r2SCAN gives HfNi2Si2 (space group I4/mmm) a quadrupole coupling size (Ni) of 2.89 MHz, a highest NQR line (Ni) of 1.44 MHz, a field gradient Vzz (Si) of 0.83 ×10²¹ V/m² and a field gradient's asymmetry (Si) of 0.00. r2SCAN predicts that Y2TeO6 (space group P212121) has a mean Bader charge (Y) of 2.30 e, a mean Bader charge (Te) of 3.44 e and a mean Bader charge (O) of -1.34 e. r2SCAN+rVV10 shifted to the HSE06 gap gives Cs4CePm3S8 (space group R-3m) (remark: 4f levels left out) a theoretical onset above band gap of 2.26 eV, an onset of direct absorption at 10 per μm of 5.14 eV, a direct absorption at 589 nm of 0.00 per μm and an efficiency of an ideal solar cell 0.5 μm thick by direct absorption of 2.9 %. r2SCAN gives AlZr2Hf3 (space group Cmmm, #65) a shear modulus of 48.0 GPa, a Young's modulus of 125 GPa, a Poisson ratio of 0.30, a density of 9.65 g/cm³, a hydrostatic bulk modulus of 104 GPa and a universal anisotropy index of 0.70.